Simulation summary

B3PW91 gives ordered MgAl1.5Ga0.5Te4 (C2) (remark: doubtful: it includes the strain energy of another functional's geometry) an E_mix (ref. MgGa2Te4 and MgAl2Te4, both I-4) of 0.779 meV per atom.
LDA predicts that ordered MgAl0.5Ga1.5Te4 (C2) (remark: doubtful: it includes the strain energy of another functional's geometry) has an E_mix (ref. MgGa2Te4 and MgAl2Te4, both I-4) of 2.442 meV per atom.